{"formula": "an adlayer of PF3 on Ni/Si-terminated NiSi(111)", "case": "1.16 nm² cell", "xc": "optB88-vdW//rev-vdW-DF2", "remark": "not checked against measurements", "coverage-averaged adsorption energy at 0.9/nm², per adsorbate, negative when stable [eV]": -0.81, "coverage-averaged adsorption energy at 1.7/nm², per adsorbate, negative when stable [eV]": -0.80, "coverage-averaged adsorption energy at 2.6/nm², per adsorbate, negative when stable [eV]": -0.81, "coverage-averaged adsorption energy at 3.5/nm², per adsorbate, negative when stable [eV]": -0.76, "coverage-averaged adsorption energy at 4.3/nm², per adsorbate, negative when stable [eV]": -0.67, "coverage-averaged adsorption energy at 5.2/nm², per adsorbate, negative when stable [eV]": -0.52}
{"formula": "complexation of aqueous [VOF3(HF)(H2O)] by HF to form [VF5(H2O)] with loss of H2O", "xc": "LC-ωPBE-D3(BJ)/SMD//B3LYP-D4 with no outer waters", "remark": "not checked against measurements, and ωB97M-V/SMD's mean absolute error on binding constants is 8.1 log units", "decimal logarithm of the equilibrium constant K at 25 °C": -14.4}
{"formula": "perovskite phase of SrSnO3", "case": "orthorhombic Pnma film, (110) epitaxy, isotropic in-plane strain 0%", "xc": "r²SCAN+rVV10", "remark": "not checked against measurements; functionals give different space groups", "effective coordination number of Sn": 6, "maximum displacement of tin atoms from their ideal sites [angstrom]": 0.00, "maximum displacement of oxygen atoms from their ideal sites [angstrom]": 0.40}
{"formula": "amorphous In-Ga-Zn-O (In:Ga:Zn = 1:1:2)", "case": "O vacancy (charge +1; the missing O was bonded to 1 In, 1 Ga and 2 Zn; nearest metals Zn at 1.9 Å, Zn at 1.9 Å, In at 2.2 Å, Ga at 2.9 Å and Ga at 3.6 Å)", "xc": "HSE06 on r²SCAN geometries", "remark": "not checked against measurements; a learned potential made the glass; it may ionize in a larger cell; this form is never the stable one in HSE06", "standard deviation of the complete electron paramagnetic resonance line shape from hyperfine coupling to indium, gallium and hydrogen nuclei [mT]": 26.3, "root-mean-square width of the entire electron spin resonance spectrum arising from indium, gallium and hydrogen hyperfine interactions (neglecting the nucleus that broadens it most) [mT]": 15.1, "spin-density participation ratio normalised to a cell of about 160 atoms": 0.061}